Calculated properties

Cs2AgI in No. 160 by MACE-MPA-0 (machine-learned potential) -> formation energy -0.77 eV per atom
Co3Ga2Al in P4/mmm by HSE06 -> bulk modulus 205 GPa
CuYTe2 in No. 160 by r²SCAN+D3(BJ) -> D_calc 5.257 g/cm^3, mean nearest-neighbour (NN) spacing 2.743 angstrom, cell length a 4.423 angstrom, unit-cell parameter c 22.80 angstrom, mean distance d_avg of the 3 nearest atoms from the Cu site 2.570 angstrom
Cd2OS in No. 156 by LDA (remark: without LO-TO splitting) -> ω_max(Γ) 424 1/cm
Sr4Ag3AuP2Sb2 in No. 44 by HSE06 -> formation energy -0.83 eV per atom
Mo4C in No. 141 by r2SCAN -> formation energy 0.26 eV per atom
Ca5B3O9F in No. 8, at 6 GPa by HSE06 -> calculated minimum direct energy gap 6.383 eV
MnInCd in Pmmm by PET-OMat-S (machine-learned potential) -> formation energy 0.16 eV per atom